corundum (aluminium oxide), Y–C complex (Y_Al–C_Al), charge +2, spin 1/2, about C1 symmetry, nucleus: O with 3 Al at 1.82 to 2.01 Å, with the most spin; DFT-HSE06; isotropic ¹⁷O hyperfine coupling a: -44.4 MHz; axial ¹⁷O hyperfine coupling b (A∥ = a + 2b): -106 MHz; quadrupole coupling eQVzz/h of ¹⁷O: -10.9 MHz; field-gradient asymmetry η: 0.40; net spin on the atom (in its Voronoi cell): 0.667 electrons; net s spin on the atom (in its PAW sphere): 0.010 electrons
m-zirconium oxide, Y–N complex (Y_Zr–N_O), charge -1, spin 1/2, on the O site with 4 Zr at a mean 2.21 Å, about C1 symmetry, nucleus: O with 2 Zr at 2.01 to 2.10 Å and 1 Y at 2.18 Å, 2.68 Å from the atom with the most spin; DD-PBE0 on HSE06 geometries (remark: this charge is never the stable one); isotropic ¹⁷O hyperfine coupling a: -7.35 MHz; axial ¹⁷O hyperfine coupling b (A∥ = a + 2b): -4.99 MHz; quadrupole coupling eQVzz/h of ¹⁷O: -0.92 MHz; net spin on the atom (in its Voronoi cell): 0.028 electrons
monoclinic hafnium dioxide [P2_1/c, monoclinic], Lu–La complex (Lu_Hf–La_Hf), charge -1, spin 1/2, about C1 symmetry, nucleus: O with 1 O at 2.13 Å, 3 Hf at 2.19 to 2.21 Å and 1 Lu at 2.47 Å, 2.13 Å from the atom with the most spin; r²SCAN on HSE06 geometries (remark: this charge is never the stable one; in a test radical the isotropic part was over 25% off the all-electron value); isotropic ¹⁷O hyperfine coupling a: -86.7 MHz; axial ¹⁷O hyperfine coupling b (A∥ = a + 2b): -61.7 MHz
ordered Hf0.5Zr0.5O2 [Pc, monoclinic], Ga–F complex (Ga_Hf–F_O), polar orthorhombic phase, Hf and Zr in alternate (001) planes, charge +1, spin 1/2, on the O site with 2 Hf and 1 Zr at a mean 2.11 Å, about C1 symmetry, nucleus: O with 1 Ga at 2.02 Å, 1 Zr at 2.37 Å and 1 Hf at 2.40 Å, with the most spin; r²SCAN on HSE06 geometries (remark: a lower, rearranged state exists; in a test radical the isotropic part was over 25% off the all-electron value); isotropic ¹⁷O hyperfine coupling a: -101 MHz; axial ¹⁷O hyperfine coupling b (A∥ = a + 2b): -120 MHz